Calculated properties

Formula; Symmetry; System; Theory; Remark; Result
HfO2 film on the Si(001) substrate; -; "Si dangling bond (backed by three Si) (charge -1; 0.3 Å into the Si from the interface; nearest its centre are Si at 0.0 Å, Si at 2.4 Å and Si at 2.4 Å) in a stack"; PBEsol on HSE06 geometries; "atoms' shifts narrowly missed their lab check; one small model of the interface"; "defect-induced initial-state Si 2p CLS of a single atom at 4.1 Å from the centre of the defect -0.19 eV; defect-induced initial-state Hf 4f CLS of a single atom at 4.1 Å from the centre of the defect -0.09 eV"
m-ZrO2; -; Pt substituting for Zr (PtZr), charge +2, spin 1, about C1 symmetry, nucleus: O with 1 Pt at 1.93 Å and 2 Zr at 2.12 to 2.20 Å, 2.66 Å from the atom with the most spin; DFT-HSE06; a lower, rearranged state exists; p-orbital spin population in the atom's PAW sphere 0.089 electrons
bilayer of GaSe-type GaInSe2 (Se-In-Ga-Se from the bottom) on ZrSe2 in AbC BccB stacking; -; sites lettered from the bottom, anions in capitals, strained to a common lattice; HSE06-D3(BJ) on r2SCAN+rVV10 geometries; not checked against measurements; out-of-plane potential difference (top minus bottom, in vacuum) 278.4 mV
(10-10) LaCl3 surface; -; reaction La* + 3 Cl* + 3 HI(g) → La vacancy + LaI3(g) + 3 HCl(g) at a top La atom (originally bonded to 8 Cl), 1.96 nm² cell; RPBE//r2SCAN+rVV10; r2SCAN+rVV10 missed its lab check on which materials etch; overall reaction energy, normalised to the number of atoms removed 2.37 eV
surface-hydroxylated α-Al2O3(0001) with bridge-bonded OH at an areal density of 15.3 nm⁻²; -; band of the symmetric C-H stretch of CH2 bonded to two C (one mode per cell) at the reacting site after the step Ru(chd)(CO)3 → Ru(chd)(CO)2* + CO (chd = 1,3-cyclohexadiene), 1.4 nm² cell; rev-vdW-DF2; "such values missed their lab check in r2SCAN+rVV10; the product may have lower forms"; harmonic frequency 2918 cm^-1
NH2/NH-terminated β-Si3N4(0001) (6.0 NH2 nm⁻², 6.0 NH nm⁻²); -; band of the symmetric N-H stretch of NH2 bonded to Si (one mode per cell) at the reacting site after the step Ru(chd)(CO)3 → Ru(chd)(CO)2* + CO (chd = 1,3-cyclohexadiene), 1.5 nm² cell; r2SCAN+rVV10; "not checked against measurements; the product may have lower forms"; per-cell infrared absorption intensity for light polarized normal to the surface 0.6 km/mol
amorphous In-Ga oxide (In:Ga = 1:5); -; "O atom (neighbours Ga at 1.79 Å (which has 3 O), Ga at 1.84 Å (5 O), Ga at 2.22 Å (5 O); 4.27 Å from the defect) at an O vacancy holding one H (charge 0; as H on metal; the missing O was bonded to 4 Ga; nearest metals Ga at 1.9 Å, Ga at 2.1 Å, Ga at 2.5 Å, Ga at 2.5 Å and Ga at 2.6 Å)"; DFT-r2SCAN; "a learned potential made the glass; it may ionize in a larger cell; this form is never the stable one in HSE06"; "s-projected atomic spin population (PAW sphere) 0.008 electrons; p-orbital spin population in the atom's PAW sphere 0.044 electrons"
gas-phase ion-pair formation e⁻ + SiH3(NMe2) → SiH3⁻ + NMe2⁺ (rearranged) + e⁻; -; -; r2SCAN-D4//ωB97X-D3(BJ); not checked against measurements; thermochemical onset at 0 K 8.16 eV
beryllium and hafnium co-doped zinc blende AlN, 25 at.% Be and 25 at.% Hf on the cation sublattice; -; stress-free, one quasi-random Al24Be12Hf12N48 cell; r2SCAN+rVV10; -; "effective coordination of N atoms 3.8; average length of bonds to N 1.908 Å"
AlN(10-10) slab with each top Al terminated by a single NH2 and each top N by a single H; -; "Si atom (in C4H13N2Si; bonded to H and 2 N, and to N of the surface) of the adsorbed product of the step N-H* + SiH(NMe2)3 → N-SiH(NMe2)2* + HNMe2, coverage 1.08 per nm²"; PBEsol ΔSCF on r2SCAN+rVV10 geometries; "its lab check passed, but had no case like this; the product may have lower forms"; Si 2p3/2 binding energy (referenced to the vacuum level of the adsorbate-free surface, calibrated to one measured line) 104.90 eV
ZrSiO4; I41/amd; N on O's site next to P on Si's site, charge 0, atom: N with 1 P at 1.56 Å and 2 Zr at 2.12 to 2.23 Å, part of the defect; HSE06 ΔSCF on r2SCAN geometries; such values missed their lab check; N 1s binding energy minus that of nitrogen substituting for oxygen in charge state -1 1.20 eV
bond scission in adsorbed SiHN(CH3)2 yielding SiN(CH3)2* + H* on the Ni/Si termination of NiSi(010) (Miller indices for b < a < c); -; -; harmonic transition-state theory on r2SCAN+rVV10//rev-vdW-DF2; the same calculation in rev-vdW-DF2 missed its lab check on barriers; "log₁₀ of the forward rate constant kf (s⁻¹) at 200 °C 5.6; log₁₀ of the forward rate constant kf (s⁻¹) at 300 °C 7.3; log₁₀ of the forward rate constant kf (s⁻¹) at 400 °C 8.5; log10 kb (s⁻¹ per site, unit coverages) at 300 °C 6.4"
cubic BAs; #216; Ni substituting for B (NiB), net spin 2 μB at charge -1 and 1 μB at charge -2; DD-r2SCAN; -; "(-1/-2) level relative to the valence band maximum 1.67 eV; (-1/-2) level's depth below the conduction band minimum 0.21 eV"
bixbyite In2O3; Ia-3; P on O's site, charge +3, P relaxed off the site, like an interstitial beside a vacancy, no free-carrier scattering, 1e20 defects/cm³; HSE06 (partly with r2SCAN force constants) + T-matrix and Boltzmann transport; "the same calculation in r2SCAN missed its lab check on dopants that give free carriers; the defect's scattering is probably a little low"; "reduction in lattice thermal conductivity at 300 K 40 %; increase in thermal resistivity at 300 K 52 m K/kW"
monoclinic HfO2; #14; Ta substituting for Hf next to interstitial H (Ta_Hf–H_i), net spin 1 μB at charge -1 and 2 μB at charge -2, in a metastable form at charge -1; DFT-r2SCAN; "the pair isn't bound at some charges; this method missed its lab check"; "(-1/-2) level relative to the valence band maximum 4.46 eV; (-1/-2) level's depth below the conduction band minimum 0.13 eV"
H_i in the interfacial region of HfSiO4 on Si(001); -; 0.1 Å into the amorphous HfSiO4 from interface 2, the lower (001) face of Si against HfSiO4, bonded to 2 Si at charge +1, bonded to 1 Si at charge -1; DFT-HSE06; "one site in one model; a metastable level; this method missed its lab check; includes rebonding"; "vertical (Franck–Condon) transition level from charge state 0 to +1, above EV of Si -0.08 eV; reorganisation energy released in charge state +1 after vertical charge transition from 0 0.86 eV; mass-weighted distortion ΔQ (+1/0) 4.5 amu^½ Å"